DFT results

Li12Ga4SO11 in Amm2 by PET-OMat-S (machine-learned potential) => volume 11.1 Å³/atom